According to RPBE//rev-vdW-DF2, Al(N(CH3)2)3Cl* → Al(N(CH3)2)3* + Cl* on the Al-terminated γ-TiAl(110) surface has an activation energy from the adsorbed reactant of 0.73 eV.
At the optB88-vdW//rev-vdW-DF2 level, the reaction MoO(NH)Cl2* → MoO(NH)Cl* + Cl* on Mo/N-terminated β-Mo2N(001) (remark: the same calculation in rev-vdW-DF2 missed its lab check; the program warned about an electronic state) shows an activation energy from the adsorbed reactant of 0.34 eV.
At the rev-vdW-DF2 level, the loss of one H atom from adsorbed CH2C to the Ir(111) surface, leaving CHC* and H*, at an oxygen precoverage of 7.8 atoms per nm² (slab area 1.03 × 10⁻¹⁴ cm² per cell) (remark: this method missed its lab check on clean surfaces' barriers) shows an activation energy from the adsorbed reactant of 1.89 eV, an activation energy of the reverse reaction from the separately adsorbed products of 0.62 eV and a TS energy shift, covered minus clean surface, gas-referenced of 1.51 eV.
At the RPBE//rev-vdW-DF2 level, the reaction Rh(acac)(CO)2* → Rh(CO)2* + acac* on Al/Rh-terminated RhAl(110) (acac: acetylacetonate) (remark: the barrier may be too low, as DFT didn't follow the whole path) shows an activation energy from the adsorbed reactant of 0.15 eV and an energy of the activated complex relative to the reactant in the gas phase of -0.21 eV.
According to r2SCAN+rVV10//rev-vdW-DF2, the reaction Mo((CH3)3CN)2(N(CH3)2)2* → Mo((CH3)3CN)(N(CH3)2)2* + (CH3)3CN* on Si-terminated tetragonal MoSi2(112) (remark: the same calculation in rev-vdW-DF2 missed its lab check; only an estimate, as no saddle converged) has an activation energy from the adsorbed reactant of 1.88 eV and an energy of the activated complex relative to the reactant in the gas phase of -1.59 eV.
At the RPBE//rev-vdW-DF2 level, the elementary step Ru(CH2CHCHCH2)(CO)* + * → Ru(CO)* + CH2CHCHCH2* on Ru(0001) shows an activation energy from the adsorbed reactant of 0.63 eV.
At the optB88-vdW//rev-vdW-DF2 level, the reaction tmeda* → CH3N(CH2)CH2CH2N(CH3)CH3* + H* on Co/Si-terminated CoSi(100) (tmeda: tetramethylethylenediamine) (remark: the same calculation in rev-vdW-DF2 missed its lab check) shows an activation energy from the adsorbed reactant of 0.88 eV and an energy of the activated complex relative to the reactant in the gas phase of -1.23 eV.
According to RPBE//rev-vdW-DF2, BH_ads → B_ads + H_ads on the (111) surface of copper has an activation energy from the adsorbed reactant of 1.47 eV.
At the rev-vdW-DF2 level, the reaction CHC* → C2* + H* on Al/Ir-terminated IrAl(110) (remark: this method missed its lab check) shows an activation energy from the adsorbed reactant of 1.06 eV.
According to RPBE//rev-vdW-DF2, the reaction Ti(N(CH3)2)3(Cp)* → Ti(CH3NCH2)(N(CH3)2)2(Cp)* + H* on Si-terminated C54-TiSi2(111) (remark: the barrier may be too low, as DFT didn't follow the whole path; the reactant is unbound in this method, so this means little) has an activation energy from the adsorbed reactant of 1.30 eV.
According to optB88-vdW//rev-vdW-DF2, the elementary step CH2NH* + * → CH2* + NH* on Mo(111) (remark: the same calculation in rev-vdW-DF2 missed its lab check) has an activation energy from the adsorbed reactant of 0.92 eV and an energy of the activated complex relative to the reactant in the gas phase of -1.41 eV.
At the r2SCAN+rVV10//rev-vdW-DF2 level, Rh(211): cyclo[C(CHCH2)CHCHCHCH]* → cyclo[C(CHCH)CHCHCHCH]* + H* (remark: the same calculation in rev-vdW-DF2 missed its lab check; the slab's lower magnetic state isn't used) shows an activation energy from the adsorbed reactant of 0.74 eV.
At the r2SCAN+rVV10//rev-vdW-DF2 level, the reaction SiH3(a) → SiH2(a) + H(a) on δ-Ni2Si(100), Ni termination, b < a < c axis convention (remark: the same calculation in rev-vdW-DF2 missed its lab check; the top lies below the separated reactants or products) shows an activation energy from the adsorbed reactant of 0.42 eV.
At the r2SCAN+rVV10//rev-vdW-DF2 level, the reaction Al(N(CH3)2)2(Me-amd)* → Al(N(CH3)2)(Me-amd)* + N(CH3)2* on Al-terminated θ-CuAl2(001) (Me-amd: N,N'-dimethylacetamidinate) (remark: the same calculation in rev-vdW-DF2 missed its lab check) shows an activation energy from the adsorbed reactant of 1.31 eV and an energy of the activated complex relative to the reactant in the gas phase of -1.57 eV.
At the RPBE//rev-vdW-DF2 level, scission of surface-bound CNH2 into surface-bound NH2 and a carbon adatom on the Al termination of Al3Ta(110) shows an activation energy from the adsorbed reactant of 0.81 eV.
According to RPBE//rev-vdW-DF2, Al(CH3CH(CH2)CH3)2Cl* → Al(CH3CH(CH2)CH3)2* + Cl* on the Al-terminated Al3Ti(110) surface has an activation energy from the adsorbed reactant of 0.34 eV and an energy of the activated complex relative to the reactant in the gas phase of 0.36 eV.